First-principles data

Calculations on hexagonal WZrC2 (space group P-6m2) with PBEsol yield a ΔH_f of -0.47 eV/atom.

With PBEsol, we obtain for orthorhombic cadmium indium selenide (CdIn2Se4) (space group Aem2) a ΔH_f of -0.52 eV/atom.